{"compound": "the gas-phase abstraction BCl3 + H → BCl2 + HCl", "method": "ωB97X-D3(BJ)", "bond length r(B–Cl) (reactant 1, reacting bond) [Å]": 1.74, "MBO of the reacting B–Cl bond in reactant 1": 1.33, "Hirshfeld charge of B in the first reactant [e]": 0.16}